Computed values

Cl-covered Si(100) at 6.8 Cl atoms/nm², starting from the clean p(2×2) buckled-dimer surface, surface unit cell of 1.18 nm²
functional: r²SCAN+rVV10
remark: from a provisional projection
average ICOHP of the Cl-Si bonds for added Cl coordinated to 1 Si: -7.25 eV
average Cl–Si ICOBI of added Cl atoms coordinated to 1 Si: 0.91